Calculated properties

BaAsSe3 (Pna2_1) was studied in r2SCAN+rVV10, where its Bader partial charge averaged over Ba sites equals 1.48 e, its Bader partial charge averaged over As sites equals 0.52 e and its Bader partial charge averaged over Se sites equals -0.67 e.